[transition-state theory on optB88-vdW//r2SCAN+rVV10] OH-terminated amorphous HfO₂ (6.7 OH nm⁻²), reaction C2H5S* + H2O → EtSH + OH* at a full inhibitor layer of ethanethiol (bound by EtSH + OH* → C2H5S* + H2O; 3.3 per nm²), 1.19 nm² periodic slab, gas held at 10 Pa (remark: r2SCAN+rVV10 missed its lab check on layers' densities and losses; one patch of a glass that a learned potential made; the reference surface relaxed to a lower form; the saddle may be that of another motion): Arrhenius activation energy of the reaction from the adsorbed state at 250 °C = 0.57 eV, log10 of the first-order rate constant for reaction of the adsorbed species, in s⁻¹, at 250 °C = 6.0, log10 of the reverse rate constant in s⁻¹ at 250 °C = 5.4, base-10 logarithm of the reactive sticking coefficient, 250 °C = -5.0